Computed values

Task: estimate the r2SCAN+rVV10 on rev-vdW-DF2 geometries result for an ordered monolayer of the sulfonic acid C6H6O3S (R-SO3H → RSO3* + ½ H2, R = phenyl) on bare Au(111) surface (3.43 molecules per square nanometre, with 1 in the computational cell) (remark: this kind of calculation missed its lab check; such changes were mostly too negative; without the herringbone reconstruction).
Answer: work function shift relative to the uncoated surface -1.35 eV

Q: What does G0W0@ωB97X-D3(BJ)//ωB97X-D3(BJ) give for gaseous Ni(allyl) (name: (allyl)nickel) (remark: not checked against measurements)?
A: The electron binding energy of occupied level 7, numbered downward from the highest with degenerate levels taken together is 9.0 eV, the electron binding energy of occupied level 8, numbered downward from the highest with degenerate levels taken together is 10.1 eV, the electron binding energy of occupied level 9, numbered downward from the highest with degenerate levels taken together is 11.3 eV, the electron binding energy of occupied level 10, numbered downward from the highest with degenerate levels taken together is 12.9 eV, the electron binding energy of occupied level 11, numbered downward from the highest with degenerate levels taken together is 12.9 eV and the electron binding energy of occupied level 12, numbered downward from the highest with degenerate levels taken together is 13.0 eV.